Relaxed structures from a DFT study of interstitial O near the interface of monoclinic HfO2(001) on amorphous SiO2

They can include metastable forms and reference structures, such as a clean host or a free molecule. Learned potentials proposed many of the starting structures, and made any amorphous part.

A periodic cell (Hf50O179Si39, charge +2), relaxed in r2SCAN:
268
Lattice="11.4649 0 0 0.1224 11.5557 0 0 0 26.6217" pbc="T T T"
O 10.516 1.823 0.113
O 0.543 4.082 0.063
O 2.89 8.642 0.111
O 7.946 8.815 0.11
O 3.475 11.324 0.097
O 1.177 6.74 0.201
O 6.178 4.155 0.3
O 2.802 2.295 0.524
O 9.651 5.298 0.521
O 0.593 9.316 0.511
O 7.462 0.25 0.637
Hf 5.675 11.391 0.713
O 5.435 6.986 0.792
Hf 3.517 6.779 1.02
Hf 10.002 9.006 0.987
Hf 0.8 2.231 1.23
Hf 7.787 4.482 1.252
Hf 9.154 0.776 1.413
Hf 4.741 3.186 1.411
Hf 0.138 5.575 1.592
Hf 2.421 10.102 1.562
Hf 6.83 7.97 1.68
O 1.207 0.311 1.783
O 8.318 2.67 1.803
O 3.625 4.88 1.766
O 5.871 9.712 1.895
O 10.648 7.349 2.009
O 5.492 1.434 2.377
O 10.149 10.678 2.409
O 7.763 6.155 2.469
O 0.928 3.771 2.555
O 3.306 8.355 2.584
O 10.826 1.742 2.745
O 8.621 8.661 2.725
O 6.312 4.011 2.826
O 1.716 6.278 2.802
O 3.885 10.964 2.777
O 10.34 5.111 3.233
O 8.164 0.553 3.294
O 3.568 2.847 3.25
O 1.267 9.735 3.286
O 5.911 7.576 3.509
Hf 0.228 -0.001 3.667
Hf 7.157 2.282 3.7
Hf 2.634 4.611 3.71
Hf 9.507 6.968 3.719
Hf 4.858 9.344 3.761
Hf 3.989 1.044 4.046
Hf 1.787 7.929 4.145
Hf 8.683 10.294 4.107
Hf 10.875 3.347 4.165
Hf 6.334 5.678 4.182
O 1.954 0.782 4.419
O 8.869 3.039 4.506
O 4.336 5.393 4.479
O 6.67 10.034 4.465
O 11.243 7.556 4.57
O 5.883 1.309 5.05
O 1.327 3.629 5.114
O 8.238 5.925 5.125
O 10.566 10.545 5.059
O 3.666 8.245 5.172
O 11.164 1.466 5.345
O 6.614 3.777 5.393
O 2.074 6.073 5.416
O 8.962 8.384 5.376
O 4.386 10.721 5.359
O 3.612 2.034 5.925
O 1.382 8.964 5.946
O 8.297 11.293 5.941
O 10.513 4.379 5.97
O 5.973 6.581 6.066
Hf 1.608 1.736 6.295
Hf 10.862 8.622 6.349
Hf 6.298 10.961 6.308
Hf 8.494 4.056 6.354
Hf 3.944 6.356 6.38
Hf 9.92 0.417 6.718
Hf 5.337 2.745 6.726
Hf 0.787 5.061 6.793
Hf 7.716 7.344 6.794
Hf 3.129 9.655 6.756
O 8.984 2.237 7.138
O 4.371 4.525 7.141
O 6.722 9.117 7.105
O 2.149 11.441 7.054
O 11.329 6.853 7.239
O 6.229 1.046 7.673
O 1.669 3.352 7.728
O 10.899 10.277 7.662
O 8.592 5.65 7.785
O 4.017 7.953 7.78
O 4.795 10.521 7.947
O 0.114 1.296 7.96
O 7.029 3.627 8.004
O 2.458 5.921 8.047
O 9.365 8.198 8.033
O 8.847 0.089 8.534
O 2.032 9.306 8.546
O 4.301 2.432 8.565
O 11.173 4.71 8.643
O 6.684 7.037 8.699
Hf 7.927 1.876 8.912
Hf 5.684 8.806 8.948
Hf 1.102 11.123 8.887
Hf 3.337 4.203 8.972
Hf 10.248 6.519 9.068
Hf 4.719 0.596 9.299
Hf 0.175 2.893 9.382
Hf 7.117 5.205 9.438
Hf 2.506 7.541 9.448
Hf 9.399 9.834 9.358
O 2.72 0.261 9.684
O 7.408 9.552 9.724
O 9.653 2.449 9.884
O 5.102 4.9 9.86
O 0.537 7.121 9.929
O 11.284 10.121 10.226
O 6.607 0.843 10.27
O 2.049 3.164 10.326
O 8.979 5.404 10.434
O 4.431 7.737 10.41
O 7.349 3.299 10.549
O 5.156 10.23 10.525
O 0.476 0.997 10.555
O 2.829 5.601 10.642
O 9.686 7.945 10.72
O 4.335 1.601 11.109
O 2.123 8.832 11.147
O 8.984 10.965 11.142
O 11.28 3.857 11.292
Hf 2.329 1.214 11.545
O 6.722 6.11 11.515
Hf 9.234 3.632 11.608
Hf 4.725 5.919 11.628
Hf 7.075 10.484 11.601
Hf 0.1 8.3 11.704
Hf 10.636 0.008 11.841
Hf 6.151 2.207 11.808
Hf 3.901 9.458 11.921
Hf 1.596 4.572 12.016
Hf 8.423 7.023 12.327
O 7.519 8.754 12.346
O 3.043 11.127 12.357
O 5.017 3.856 12.493
O 1.485 6.961 12.582
O 10.998 9.867 12.733
O 9.656 1.667 12.816
O 7.223 0.681 12.896
O 2.557 2.894 12.89
O 4.05 7.719 13.036
O 7.628 3.087 13.067
O 9.399 4.944 13.107
O 5.471 10.519 13.099
O 0.722 0.66 13.151
O 10.484 7.113 13.155
O 3.287 5.41 13.261
Si 4.023 3.115 13.574
Si 2.745 6.904 13.607
O 4.78 1.604 13.666
Si 8.265 1.716 13.667
O 0.544 4.903 13.654
Si 10.613 5.643 13.937
Si 5.045 0.045 14.274
O 8.047 6.915 14.308
O 1.614 9.823 14.265
Si 0.844 11.29 14.473
O 3.983 3.635 15.067
O 2.327 7.401 15.093
O 3.952 10.999 15.113
O 10.803 11.032 15.072
O 8.223 1.678 15.29
O 6.163 0.232 15.414
O 10.451 5.46 15.537
Si 1.601 8.794 15.532
O 8.949 9.101 15.499
O 1.547 0.418 15.712
Si 8.188 7.669 15.709
O 11.509 8.616 15.9
Si 10.339 9.757 15.978
Si 6.924 1.367 16.259
O 6.706 7.896 16.317
Si 2.904 11.11 16.325
O 6.027 2.721 16.476
Si 4.644 3.563 16.524
O 2.413 9.592 16.701
O 8.919 6.87 16.945
O 4.861 5.129 16.952
Si 10.194 5.884 17.073
O 3.52 2.951 17.49
O 10.195 10.261 17.488
O 3.42 0.302 17.595
O 4.533 7.739 17.605
O 7.244 0.759 17.72
O 11.475 6.681 17.66
Si 6.063 8.333 17.706
Si 4.057 6.223 17.802
O 2.499 6.04 17.928
O 6.32 9.894 17.892
O 9.983 4.666 18.165
Si 3.076 1.683 18.382
O 1.501 1.713 18.696
Si 7.05 11.075 18.741
Si 1.138 6.386 18.764
O 6.61 7.608 19.08
Si 10.071 10.54 19.061
O 10.753 0.334 19.411
O 4.704 5.857 19.404
O 8.475 10.64 19.394
Si 10.686 4.354 19.628
O 3.999 1.754 19.69
O 0.646 5.135 19.655
O 1.394 7.685 19.665
Si 0.368 1.453 19.832
O 10.774 9.336 19.895
O 5.954 11.389 19.882
O 10.97 2.808 19.952
Si 6.179 6.51 20.142
O 7.296 5.393 20.29
O 3.724 5.451 20.315
Si 0.753 8.902 20.501
O 1.828 10.124 20.452
Si 4.819 0.794 20.694
O 9.758 4.884 20.852
O 1.161 1.002 21.193
O 5.829 1.714 21.54
Si 8.312 4.985 21.524
O 3.668 0.005 21.55
O 5.535 6.894 21.554
Si 2.186 11.247 21.584
O 5.275 4.208 22.02
O 7.778 3.561 22.122
O 0.562 8.474 22.055
Si 6.276 2.987 22.397
Si 5.024 5.71 22.582
O 8.252 6.183 22.636
O 1.707 10.62 23.023
O 3.545 5.85 23.144
Si 0.757 9.331 23.412
O 6.107 2.483 23.933
O 5.992 5.843 23.877
Si 7.395 6.603 23.976
O 10.782 9.786 23.972
O 7.127 8.168 24.242
O 10.15 0.684 24.336
O 11.235 2.979 24.425
O 1.731 4.639 24.375
O 8.285 10.41 24.505
O 3.573 1.44 24.606
Si 3.227 5.165 24.588
O 1.366 8.408 24.593
O 10.743 5.506 24.755
Si 9.816 10.754 24.806
Si 4.848 2.439 24.925
O 4.179 3.901 24.954
Si 0.343 4.346 25.071
Si 11.109 1.6 25.21
O 8.174 6.017 25.272
Si 7.284 9.403 25.297
O 1.151 1.068 25.669
O 5.959 10.197 25.736
O 3.419 6.208 25.759
Si 9.704 6.211 25.767
Si 2.781 1.095 25.982
O 10.154 7.722 26.007
Si 1.396 8.227 26.19
O 5.254 1.838 26.397
O 9.965 10.759 26.434

A periodic cell (Hf50O179Si39, charge +1, net moment 1 μB), relaxed in r2SCAN:
268
Lattice="11.4649 0 0 0.1224 11.5557 0 0 0 26.6217" pbc="T T T"
O 10.462 1.778 0.132
O 0.402 4.045 0.117
O 2.853 8.621 0.109
O 7.896 8.806 0.107
O 3.405 11.301 0.076
O 1.124 6.718 0.199
O 6.182 4.125 0.312
O 2.756 2.262 0.533
O 9.585 5.326 0.518
O 0.565 9.293 0.525
O 7.43 0.19 0.669
Hf 5.649 11.371 0.693
O 5.423 6.966 0.791
Hf 3.508 6.768 0.977
Hf 9.967 9.002 0.971
Hf 0.754 2.214 1.237
Hf 7.766 4.469 1.268
Hf 9.101 0.755 1.419
Hf 4.716 3.181 1.358
Hf 0.1 5.578 1.592
Hf 2.383 10.084 1.55
O 3.584 4.87 1.743
Hf 6.801 7.96 1.675
O 1.159 0.285 1.782
O 8.298 2.658 1.829
O 5.824 9.688 1.895
O 10.607 7.345 2.012
O 5.463 1.443 2.372
O 10.119 10.669 2.42
O 7.735 6.152 2.489
O 0.902 3.76 2.565
O 3.275 8.342 2.585
O 8.588 8.659 2.725
O 10.803 1.733 2.759
O 6.279 4.012 2.833
O 1.672 6.267 2.814
O 3.852 10.96 2.768
O 3.541 2.842 3.238
O 10.302 5.101 3.237
O 8.139 0.546 3.319
O 1.245 9.723 3.301
O 5.884 7.569 3.521
Hf 7.128 2.28 3.686
Hf 2.609 4.597 3.689
Hf 9.474 6.963 3.711
Hf 4.826 9.332 3.748
Hf 0.324 11.539 3.661
Hf 3.969 1.042 4.02
Hf 1.764 7.915 4.14
Hf 8.658 10.282 4.102
Hf 10.85 3.338 4.158
Hf 6.309 5.673 4.173
O 1.93 0.778 4.41
O 8.844 3.035 4.512
O 4.309 5.389 4.471
O 6.642 10.032 4.457
O 11.217 7.548 4.573
O 5.858 1.292 5.046
O 1.304 3.615 5.115
O 8.214 5.913 5.133
O 10.546 10.526 5.068
O 3.642 8.227 5.175
O 11.142 1.452 5.346
O 6.588 3.761 5.391
O 2.049 6.058 5.42
O 8.932 8.371 5.372
O 4.355 10.701 5.358
O 3.593 2.019 5.919
O 10.493 4.369 5.976
O 1.366 8.936 5.97
O 8.278 11.266 5.955
O 5.952 6.557 6.077
Hf 1.591 1.72 6.278
Hf 8.471 4.047 6.343
Hf 10.841 8.61 6.339
Hf 6.274 10.948 6.293
Hf 3.925 6.341 6.365
Hf 9.902 0.405 6.71
Hf 5.321 2.724 6.709
Hf 0.768 5.043 6.782
Hf 7.698 7.329 6.785
Hf 3.115 9.637 6.754
O 2.125 11.417 7.048
O 8.967 2.227 7.129
O 4.348 4.504 7.129
O 6.687 9.094 7.09
O 11.316 6.84 7.242
O 6.22 1.032 7.668
O 1.657 3.34 7.722
O 10.892 10.265 7.669
O 8.578 5.641 7.79
O 4.003 7.932 7.782
O 4.78 10.51 7.945
O 0.103 1.286 7.953
O 7.011 3.62 7.997
O 2.445 5.903 8.045
O 9.352 8.193 8.015
O 8.853 0.095 8.535
O 4.297 2.416 8.558
O 2.046 9.296 8.599
O 11.171 4.701 8.657
O 6.677 7.033 8.71
Hf 7.921 1.872 8.899
Hf 5.677 8.798 8.937
Hf 1.093 11.115 8.878
Hf 3.331 4.177 8.953
Hf 10.244 6.515 9.059
Hf 4.721 0.584 9.29
Hf 9.397 9.83 9.339
Hf 0.172 2.873 9.37
Hf 7.107 5.194 9.431
Hf 2.496 7.497 9.429
O 2.721 0.249 9.666
O 7.402 9.583 9.68
O 9.648 2.445 9.875
O 5.08 4.899 9.853
O 0.524 7.122 9.94
O 11.289 10.105 10.239
O 6.608 0.84 10.263
O 2.063 3.115 10.304
O 8.975 5.406 10.433
O 4.408 7.724 10.424
O 0.475 0.975 10.54
O 7.343 3.297 10.536
O 5.164 10.218 10.521
O 2.791 5.578 10.645
O 9.653 7.966 10.683
O 4.341 1.577 11.109
O 8.996 10.966 11.13
O 2.12 8.794 11.18
O 11.3 3.792 11.304
Hf 2.337 1.166 11.532
O 6.708 6.08 11.512
Hf 9.24 3.631 11.599
Hf 4.716 5.915 11.627
Hf 7.098 10.484 11.576
Hf 11.501 8.368 11.685
Hf 6.152 2.206 11.798
Hf 10.632 0.037 11.853
Hf 1.636 4.479 11.99
Hf 3.983 9.453 11.96
Hf 8.407 7.026 12.29
O 7.475 8.733 12.292
O 3.032 11.07 12.321
O 4.988 3.841 12.498
O 1.568 7.303 12.624
O 9.659 1.677 12.823
O 10.975 9.909 12.763
O 7.234 0.693 12.887
O 2.562 2.846 12.892
O 7.63 3.102 13.049
O 0.751 0.682 13.135
O 9.46 4.925 13.084
O 10.484 7.143 13.088
O 4.151 7.721 13.082
O 5.505 10.517 13.088
O 3.237 5.469 13.214
O 0.625 5.107 13.544
Si 4.029 3.06 13.584
O 4.793 1.571 13.666
Si 8.263 1.737 13.669
Si 2.807 6.973 13.65
Si 10.637 5.69 13.896
Si 5.097 0.024 14.286
O 8.141 6.908 14.263
O 1.644 9.865 14.291
Si 0.912 11.344 14.481
O 3.938 3.619 15.048
O 2.373 7.447 15.133
O 4.017 10.938 15.111
O 10.888 11.118 15.121
O 8.227 1.72 15.289
O 9.043 9.172 15.333
O 6.211 0.243 15.413
O 10.511 5.446 15.49
Si 8.292 7.744 15.617
Si 1.636 8.841 15.565
O 1.667 0.496 15.668
O 11.544 8.672 15.93
Si 10.376 9.816 15.961
O 6.809 8.042 16.159
Si 6.923 1.414 16.262
Si 2.977 11.143 16.322
O 6.005 2.753 16.42
Si 4.634 3.631 16.503
O 2.43 9.657 16.732
O 4.855 5.188 16.846
O 9.094 7.003 16.848
Si 10.309 5.945 17.025
O 3.531 3.01 17.492
O 0.228 6.62 17.53
O 10.112 10.265 17.472
O 3.517 0.363 17.557
O 4.688 7.773 17.577
Si 6.202 8.381 17.6
O 7.232 0.837 17.734
O 6.363 9.958 17.842
Si 4.289 6.239 17.955
O 2.71 6.076 18.141
O 10.022 4.8 18.18
Si 3.109 1.723 18.359
O 1.53 1.683 18.643
Si 7.04 11.125 18.735
Si 1.259 6.407 18.755
O 6.998 7.621 18.801
Si 10.046 10.582 19.046
O 10.76 0.37 19.345
O 5.083 5.859 19.311
O 8.465 10.727 19.412
Si 10.738 4.418 19.629
O 1.351 7.744 19.632
O 3.986 1.794 19.694
O 0.702 5.187 19.659
Si 0.383 1.477 19.776
O 11.015 2.849 19.85
Si 6.411 6.574 19.872
O 10.75 9.391 19.893
O 5.926 11.418 19.865
O 7.501 5.471 20.247
O 1.806 10.164 20.444
Si 0.731 8.943 20.487
Si 4.805 0.826 20.689
O 9.863 4.854 20.926
O 1.146 1.04 21.162
O 6.03 7.427 21.255
O 5.823 1.753 21.523
Si 8.382 5.019 21.528
O 3.647 0.049 21.552
Si 2.164 11.283 21.575
O 4.677 7.032 21.666
O 5.28 4.3 21.84
O 0.55 8.498 22.04
O 7.761 3.612 22.112
Si 6.237 3.075 22.327
Si 4.867 5.678 22.585
O 8.317 6.19 22.666
O 1.667 10.653 23.013
O 3.417 5.497 23.189
Si 0.729 9.349 23.402
O 5.953 5.877 23.759
O 5.987 2.615 23.874
Si 7.364 6.617 23.925
O 10.74 9.78 23.947
O 7.081 8.171 24.228
O 10.092 0.662 24.332
O 11.078 2.976 24.458
O 1.681 4.476 24.544
O 8.238 10.403 24.513
O 3.523 1.441 24.596
O 1.328 8.428 24.594
Si 3.161 5.05 24.713
O 10.7 5.517 24.769
Si 9.773 10.729 24.804
Si 4.81 2.417 24.939
Si 0.23 4.312 25.123
Si 11.033 1.58 25.219
O 4.134 3.852 25.228
O 8.106 6.03 25.253
Si 7.233 9.392 25.291
O 1.095 1.087 25.654
O 3.392 6.236 25.719
O 5.901 10.174 25.727
Si 9.634 6.227 25.756
Si 2.726 1.082 25.97
O 10.103 7.732 25.995
Si 1.355 8.203 26.189
O 5.25 1.767 26.374
O 9.945 10.734 26.425

A periodic cell (Hf50O179Si39, charge -1, net moment 1 μB), relaxed in r2SCAN:
268
Lattice="11.4649 0 0 0.1224 11.5557 0 0 0 26.6217" pbc="T T T"
O 10.493 1.842 0.126
O 0.527 4.081 0.067
O 2.892 8.64 0.114
O 7.933 8.811 0.102
O 3.442 11.316 0.084
O 1.178 6.734 0.204
O 6.184 4.152 0.312
O 2.78 2.29 0.523
O 9.621 5.31 0.489
O 0.591 9.308 0.527
O 7.45 0.234 0.649
Hf 5.677 11.388 0.698
O 5.46 6.989 0.768
Hf 3.548 6.767 0.96
Hf 9.998 9.005 0.978
Hf 0.786 2.224 1.234
Hf 7.786 4.473 1.257
Hf 9.131 0.767 1.418
Hf 4.747 3.185 1.396
Hf 0.136 5.578 1.582
Hf 2.416 10.094 1.562
O 3.619 4.883 1.749
Hf 6.831 7.968 1.679
O 1.195 0.303 1.78
O 8.322 2.668 1.82
O 5.86 9.704 1.887
O 10.633 7.341 1.998
O 5.487 1.435 2.374
O 10.144 10.671 2.415
O 7.76 6.15 2.472
O 0.923 3.763 2.553
O 3.303 8.339 2.578
O 8.623 8.655 2.72
O 10.825 1.733 2.752
O 6.306 4.004 2.831
O 1.687 6.26 2.813
O 3.881 10.959 2.766
O 3.563 2.845 3.24
O 10.327 5.096 3.218
O 8.161 0.544 3.302
O 1.268 9.727 3.286
O 5.908 7.566 3.507
Hf 7.158 2.279 3.699
Hf 2.63 4.605 3.704
Hf 9.502 6.957 3.715
Hf 0.348 11.547 3.668
Hf 4.852 9.334 3.751
Hf 3.991 1.04 4.036
Hf 1.791 7.915 4.137
Hf 8.687 10.283 4.108
Hf 10.875 3.34 4.165
Hf 6.334 5.67 4.182
O 1.954 0.777 4.404
O 6.671 10.021 4.447
O 8.873 3.027 4.506
O 4.336 5.378 4.47
O 11.242 7.535 4.558
O 5.885 1.295 5.038
O 1.331 3.616 5.109
O 8.243 5.909 5.122
O 10.571 10.531 5.055
O 3.669 8.228 5.161
O 11.169 1.452 5.343
O 4.387 10.707 5.34
O 6.62 3.761 5.388
O 2.079 6.058 5.415
O 8.966 8.367 5.369
O 3.615 2.017 5.914
O 1.381 8.94 5.927
O 8.301 11.266 5.939
O 10.518 4.365 5.966
O 5.976 6.556 6.062
Hf 1.611 1.713 6.297
Hf 10.869 8.59 6.349
Hf 6.297 10.935 6.298
Hf 8.497 4.032 6.359
Hf 3.945 6.329 6.385
Hf 9.929 0.389 6.724
Hf 5.341 2.725 6.726
Hf 3.128 9.626 6.748
Hf 0.798 5.035 6.804
Hf 7.725 7.316 6.798
O 2.152 11.415 7.028
O 8.989 2.209 7.122
O 4.38 4.503 7.134
O 6.726 9.087 7.079
O 11.344 6.83 7.237
O 10.907 10.242 7.648
O 6.235 1.019 7.65
O 1.68 3.32 7.724
O 8.604 5.62 7.78
O 4.028 7.924 7.762
O 4.802 10.491 7.917
O 0.125 1.264 7.955
O 7.037 3.599 7.993
O 2.469 5.885 8.047
O 9.374 8.162 8.022
O 8.866 0.061 8.529
O 4.313 2.41 8.549
O 2.04 9.274 8.512
O 11.186 4.679 8.634
O 6.7 7.007 8.685
Hf 7.942 1.85 8.909
Hf 5.689 8.775 8.937
Hf 1.118 11.09 8.886
Hf 3.349 4.182 8.993
Hf 10.257 6.488 9.084
Hf 4.728 0.566 9.282
Hf 0.198 2.867 9.399
Hf 9.419 9.795 9.363
Hf 7.126 5.177 9.456
Hf 2.521 7.524 9.466
O 2.731 0.24 9.649
O 7.42 9.518 9.692
O 9.671 2.421 9.858
O 5.115 4.868 9.851
O 0.559 7.06 9.929
O 6.624 0.807 10.231
O 11.304 10.099 10.205
O 2.072 3.141 10.328
O 9.001 5.361 10.424
O 4.46 7.704 10.382
O 7.37 3.264 10.528
O 5.161 10.2 10.486
O 0.494 0.963 10.555
O 2.852 5.572 10.661
O 9.723 7.902 10.705
O 4.349 1.556 11.072
O 2.139 8.782 11.11
O 9.008 10.9 11.134
O 11.3 3.82 11.283
O 6.737 6.063 11.502
Hf 2.35 1.179 11.551
Hf 9.254 3.582 11.61
Hf 7.086 10.42 11.583
Hf 4.729 5.868 11.659
Hf 0.152 8.204 11.727
Hf 6.163 2.15 11.788
Hf 10.794 11.488 11.839
Hf 3.898 9.418 11.888
Hf 1.62 4.533 12.093
O 7.543 8.71 12.326
O 3.018 11.079 12.313
Hf 8.428 6.977 12.364
O 5.035 3.804 12.46
O 1.492 6.873 12.645
O 11.042 9.787 12.719
O 7.254 0.611 12.826
O 9.671 1.612 12.767
O 2.62 2.828 12.898
O 7.645 3.015 13.035
O 4.066 7.665 12.987
O 5.454 10.438 13.049
O 9.389 4.876 13.118
O 10.49 7.023 13.149
O 0.707 0.634 13.162
O 3.315 5.371 13.284
O 4.894 1.522 13.594
Si 8.281 1.64 13.628
Si 4.099 3.031 13.598
Si 2.774 6.87 13.633
O 0.503 4.74 13.678
Si 10.617 5.555 13.952
Si 5.247 11.521 14.247
O 8.021 6.87 14.307
O 1.653 9.846 14.285
Si 0.853 11.288 14.5
O 4.085 3.53 15.058
O 2.409 7.452 15.099
O 10.817 10.973 15.089
O 3.971 11.112 15.104
O 8.237 1.568 15.234
O 6.471 11.466 15.284
O 9.023 8.982 15.487
O 10.462 5.444 15.556
Si 1.69 8.833 15.565
O 1.536 0.46 15.72
Si 8.151 7.607 15.723
O 0.143 8.613 15.958
Si 10.375 9.685 15.998
Si 6.92 1.154 16.172
O 5.77 2.226 16.297
O 6.688 7.915 16.312
Si 2.941 11.217 16.333
Si 4.88 3.73 16.505
O 4.378 5.393 16.522
O 2.482 9.684 16.71
O 6.36 4.345 16.913
O 8.852 6.78 16.951
Si 10.145 5.835 17.094
O 10.165 10.174 17.508
O 3.441 0.446 17.579
O 7.363 0.636 17.638
O 3.73 3.146 17.567
O 11.366 6.686 17.729
O 4.508 7.824 17.673
Si 6.064 8.285 17.749
Si 4.028 6.257 17.803
O 2.444 6.189 18.048
O 6.419 9.835 17.952
O 9.979 4.59 18.161
Si 3.203 1.871 18.352
O 1.609 1.911 18.685
Si 7.117 11.053 18.738
Si 1.067 6.41 18.805
O 4.806 5.649 19.108
O 6.656 7.533 19.076
Si 10.115 10.597 19.052
O 10.909 0.358 19.238
O 8.546 10.746 19.465
Si 10.668 4.322 19.634
O 4.035 1.793 19.731
O 0.61 5.128 19.683
Si 0.467 1.499 19.756
O 1.257 7.677 19.762
O 5.992 11.418 19.839
Si 6.035 6.298 19.912
O 10.981 2.783 19.976
O 10.769 9.447 19.988
O 7.242 5.284 20.251
O 1.868 10.093 20.487
Si 0.725 8.938 20.561
Si 4.862 0.799 20.672
O 9.723 4.841 20.848
O 1.22 0.998 21.13
O 5.392 6.726 21.364
Si 8.257 4.987 21.471
O 3.84 11.548 21.54
O 5.888 1.659 21.569
Si 2.235 11.254 21.566
O 5.186 4.124 22.015
O 0.538 8.523 22.119
O 7.744 3.595 22.183
Si 6.257 2.97 22.401
Si 5.009 5.661 22.511
O 8.239 6.225 22.556
O 1.735 10.67 23.031
O 3.533 5.8 23.105
Si 0.778 9.393 23.447
O 5.992 5.854 23.789
O 6.089 2.463 23.944
Si 7.392 6.62 23.897
O 10.814 9.858 24.02
O 7.109 8.177 24.219
O 10.088 0.727 24.362
O 11.217 2.997 24.43
O 1.745 4.62 24.393
O 8.283 10.405 24.516
O 3.537 1.444 24.6
Si 3.243 5.163 24.572
O 1.378 8.447 24.615
O 10.765 5.53 24.752
Si 9.799 10.784 24.835
Si 4.827 2.427 24.924
O 4.181 3.897 24.979
Si 0.348 4.358 25.075
Si 11.079 1.625 25.221
O 8.183 6.031 25.188
Si 7.268 9.396 25.289
O 1.119 1.075 25.669
O 3.452 6.232 25.709
Si 9.692 6.226 25.736
O 5.941 10.186 25.724
Si 2.756 1.093 25.979
O 10.145 7.734 25.995
Si 1.393 8.222 26.205
O 5.224 1.816 26.395
O 9.962 10.777 26.455
